compound	symmetry	case	method	remark	∂E_m/∂ε_biax in the (001) plane, tensile strain positive [meV/%]	lowest (signed) strain coefficient of the migration energy among orientations, under uniaxial tension along [100] [meV/%]	maximum strain derivative of the migration barrier over orientations, uniaxial stress along [100] (tensile strain positive) [meV/%]
α-quartz GeO₂	P3₁21, trigonal	nickel hopping between interstitial positions, path: the lowest for long-range travel along one line, charge +2	DFT (r2SCAN)	a rival form or path lies close; the supercell may bias an open shell's anisotropy; not checked against measurements	-14	-20	26